Simulation summary

| crystal | case | theory | remark | energy change on moving the solute from a substitutional site in bulk Mo to the most stable segregation site [eV] |
|---|---|---|---|---|
| Pt impurity at the bcc-Mo Σ19(116)[1-10] STGB | one impurity atom per 0.61 nm² | PBEsol | the same calculation in r2SCAN missed its lab check | -1.57 |